awaruite (Ni3Fe), substitutional indium on the nickel site, doped with 16.7% indium by DFT-PBEsol -> N(E) within ~0.4 eV of E_F 1.084 states/eV per atom, spin polarization around the Fermi energy -66.21 %, cell spin magnetic moment 8.371 μ_B, highest spin moment of any atom 2.794 μ_B
delafossite PdCoO2 (space group R-3m), substitutional rhodium on the cobalt site, 1 out of 7 by DFT-PBEsol -> N(E) within ~0.4 eV of E_F 0.338 states/eV per atom
ScRh2Ni (space group P4/mmm) by DFT (LDA) -> N(E) within ~0.4 eV of E_F 1.097 states/eV per atom
Hf3N (space group P6322), neutral interstitial neon atom, periodic cell with 24 atoms by revTPSS (remark: doubtful: the average over energy may be far from the value at the Fermi level itself, and can even change the other way) -> N(E) within ~0.4 eV of E_F 0.488 states/eV per atom